{"formula": "Ta2WMoSe8", "sg": "P1", "xc": "r²SCAN+rVV10", "unit-cell parameter a [Å]": 3.384, "b-axis lattice constant [Å]": 5.864, "unit-cell parameter c [Å]": 13.39}
{"formula": "Li2O3Pt", "sg": "C2/m, No. 12", "case": "(010) surface plane, 13.5 Å film", "xc": "SevenNet-0+D3(BJ) (machine-learned potential)", "γ_surf [J/m²]": 2.25}
{"formula": "Al5As3Sb2", "sg": "Cm, No. 8", "case": "substitutional Te on the Sb site (site 1 of 2), 1 in 6", "xc": "HSE06", "theoretical widest gap in the density of states around E_F [eV]": 1.699, "theoretical HOMO-LUMO gap [eV]": 0.000}
{"formula": "La13Zn2", "sg": "P-1, No. 2", "case": "substitutional Cd on the Zn site, 1 in 4", "xc": "PBEsol", "ΔE_sub [eV]": -0.06}
{"formula": "MoTa2W9", "sg": "P-3m1, No. 164", "case": "(10-10) surface plane, 11.6 Å film", "xc": "r2SCAN", "theoretical E_g [eV]": 0.00}
{"formula": "AgRh5Co6Al4", "sg": "Cm", "xc": "PET-OMat-S (machine-learned potential)", "bulk modulus K [GPa]": 172}
{"formula": "Rh3W", "sg": "P6_3/mmc, No. 194", "case": "(10-10) surface plane, 9.4 Å film", "xc": "PBEsol", "electron work function [eV]": 4.96}
{"formula": "CaLaCo4", "sg": "F-43m", "case": "neutral La-on-Ca antisite, 24-atom cell", "xc": "AM05", "near-Fermi-level density of states (DOS, window half-width ≈ 0.4 eV) [states/eV per atom]": 1.389, "spin polarisation near the Fermi level [%]": -59.02, "total spin moment m_s of the cell [μ_B]": 15.29, "highest spin moment of any atom [μ_B]": 1.141}
{"formula": "rock-salt BrNa", "sg": "Fm-3m, No. 225", "xc": "PBEsol", "unit-cell parameter a [Å]": 5.934, "density [g cm⁻³]": 3.270, "average nearest-neighbour interatomic distance [Å]": 2.967, "mean nearest-neighbour (NN) distance of bromine for a coordination number of 6 [Å]": 2.967, "expt.": "a = 5.96 Å (cubic, single crystal), density 3.202 g/cm³ (cubic, single crystal, 300 K)"}
{"formula": "AsBaSbZn2", "sg": "P4/nmm, No. 129", "case": "(100) surface plane, 4.8 Å film", "xc": "mBEEF", "remark": "doubtful: it includes the strain energy of another functional's geometry", "γ_surf [J/m²]": 0.43}
{"formula": "BiTe2", "sg": "C2/m, No. 12", "case": "neutral Te-site vacancy (site 1 of 4), 36-atom cell, Te-rich", "xc": "rVV10", "remark": "doubtful", "E_form [eV]": 1.14}
{"formula": "Al2S2Se2Zn", "sg": "P-42m, No. 111", "xc": "SevenNet-l3i5 (machine-learned potential)", "formation energy [eV/atom]": -0.92}
{"formula": "CuGa3Pd4Y2", "sg": "P-4m2, No. 115", "case": "neutral antisite Ga on the Cu sublattice, 40-atom cell", "xc": "r²SCAN+SOC", "near-Fermi-level density of states (DOS, window half-width ≈ 0.4 eV) [states/eV per atom]": 0.510}
{"formula": "Ru5V3", "sg": "Pbam, No. 55", "xc": "LDA", "near-Fermi-level density of states (DOS, window half-width ≈ 0.4 eV) [states/eV per atom]": 0.623}
{"formula": "Co4Cr5Ge4Mn3", "sg": "P-43m, No. 215", "xc": "PBEsol", "remark": "doubtful", "density [g cm⁻³]": 8.522, "average nearest-neighbour interatomic distance [Å]": 2.464, "unit-cell parameter a [Å]": 5.701, "mean nearest-neighbour (NN) distance of chromium for a coordination number of 8 [Å]": 2.470, "mean nearest-neighbour (NN) distance of manganese for a coordination number of 8 [Å]": 2.466}
{"formula": "InPt2Sc", "case": "film with its surfaces parallel to the (110) planes, about 7 Å thick, with Cd for the outermost In", "xc": "r2SCAN", "near-Fermi-level density of states (DOS, window half-width ≈ 0.2 eV) [states/eV per atom]": 0.329}
{"formula": "Ca3CuRh", "sg": "Pmmn, No. 59", "case": "(001) surface plane, 12.9 Å film", "xc": "r²SCAN+SOC", "electron work function [eV]": 3.23}
{"formula": "B2 LaTl", "case": "(110) surface plane, 5.5 Å film", "xc": "PBEsol", "γ_surf [J/m²]": 0.79}
{"formula": "CaCuIn", "sg": "P-62m", "case": "(10-10) surface, 12.7 Å film", "xc": "PBEsol", "near-Fermi-level density of states (DOS, window half-width ≈ 0.2 eV) [states/eV per atom]": 0.594}
{"formula": "Ge4HfLa2Pt3", "sg": "P-4m2, No. 115", "xc": "r2SCAN", "near-Fermi-level density of states (DOS, window half-width ≈ 0.4 eV) [states/eV per atom]": 0.347}
{"formula": "MoSe3TeW", "sg": "P-6m2, No. 187", "case": "neutral antisite Te on the W sublattice, 48-atom cell", "xc": "r²SCAN+rVV10", "mean outward NN displacement Δr around the defect [Å]": 0.161, "max. displacement of host atoms [Å]": 0.226}
{"formula": "SiSr2", "sg": "Pnma, No. 62", "case": "(110) surface plane, 4.3 Å film", "xc": "PBEsol", "ionization energy [eV]": 2.29}
{"formula": "Pd4Pt5Ru", "sg": "P4/mmm, No. 123", "xc": "PBEsol", "elastic stiffness coefficient c33 [GPa]": 329.4, "elastic stiffness coefficient c44 [GPa]": 97.25, "Poisson's ratio (Hill)": 0.350, "aggregate compressional wave velocity V_P [km/s]": 4.676, "transverse acoustic velocity v_T in polycrystalline form [km/s]": 2.249, "θ_D from elastic constants [K]": 307.8}
{"formula": "Co2Hf3NiSi3", "sg": "P3m1, No. 156", "case": "(11-20) surface plane, 5.9 Å film", "xc": "HSE06", "remark": "doubtful: it includes the strain energy of another functional's geometry", "γ_surf [J/m²]": 1.98}